Q: What does HSE12s give for HfZr2C2 (C2/m)?
A: The atomic volume is 15 Å^3/atom.

Task: estimate the DFT (PBEsol) result for Al1 Ga3 N3 P1 (No. 6).
Answer: polycrystalline longitudinal sound velocity 7.229 km/s, isotropic aggregate VS 4.063 km/s and θD^el 571.6 K

Q: What does AM05 give for C1 Cr1 Hf1 (No. 156)?
A: The total magnetic moment per atom is 0.2 μ_B/atom.

Task: estimate the r2SCAN meta-GGA result for Pt1 V4 (No. 12).
Answer: lowest zone-centre optic mode frequency (negative when imaginary) 104.7 cm-1